Computed values

1. monoclinic MnB2S4O16 (space group P21/c, #14): r²SCAN+U and HSE06 highest polar longitudinal frequency 1412 cm-1
2. Sr3CaSe4 (space group P4/mmm): r²SCAN and r²SCAN+rVV10 highest polar longitudinal frequency 234 cm-1
3. CdGeAsP (space group Cc): r²SCAN highest polar longitudinal frequency 378 cm-1
4. orthorhombic Al5P3Se3 (space group Pmm2, #25): r²SCAN highest polar longitudinal frequency 486 cm-1
5. BaFeF4 (space group Cmc21): PBEsol+U highest polar longitudinal frequency 501 cm-1
6. garnet-type Ca3Ga2Ge3O12: r²SCAN highest polar longitudinal frequency 800 cm-1
7. AgScV2O7 (space group C2): r²SCAN highest polar longitudinal frequency 971 cm-1
8. monoclinic ThB4O8 (space group C2/c, #15): r²SCAN highest polar longitudinal frequency 1273 cm-1
9. monoclinic Ba2In2O5 (space group C2/m, #12): r²SCAN highest polar longitudinal frequency 633 cm-1
10. Ba3Ga3NbSi2O14 (space group P321): r²SCAN highest polar longitudinal frequency 1028 cm-1
11. rhombohedral In2O3: r²SCAN highest polar longitudinal frequency 602 cm-1
12. CaBi2O4 (space group C2/c): r²SCAN highest polar longitudinal frequency 661 cm-1
13. trigonal LiCrS2 (space group P-3m1, #164): r²SCAN and PBEsol+U highest polar longitudinal frequency 424 cm-1
14. monoclinic Ba7MnFe6F34 (space group C2/m, #12): r²SCAN+U and HSE06 highest polar longitudinal frequency 584 cm-1
15. trigonal BaAlGeH (space group P3m1, #156): r²SCAN highest polar longitudinal frequency 1380 cm-1
16. Hf2N2S (space group Immm): r²SCAN highest polar longitudinal frequency 725 cm-1
17. orthorhombic BaB2Se4 (space group Cccm, #66): r²SCAN and r²SCAN+rVV10 highest polar longitudinal frequency 623 cm-1
18. tetragonal NiRhTeO6 (space group P42nm, #102): PBEsol+U highest polar longitudinal frequency 719 cm-1
19. triclinic LaCuFeO4(O2) (space group P1, #1): r²SCAN+U and HSE06 highest polar longitudinal frequency 1192 cm-1
20. triclinic BaCu2SnSeS3 (space group P1, #1): r²SCAN and r²SCAN+rVV10 highest polar longitudinal frequency 375 cm-1
21. orthorhombic BaZn2O3 (space group Immm, #71): r²SCAN highest polar longitudinal frequency 607 cm-1
22. DyCrO4 (space group I4122): r²SCAN+U and HSE06 highest polar longitudinal frequency 948 cm-1
23. rhombohedral CaCrTi(PO4)3 (space group R3c, #161): r²SCAN+U and HSE06 highest polar longitudinal frequency 1269 cm-1
24. GaAlO3 (space group R32): r²SCAN highest polar longitudinal frequency 812 cm-1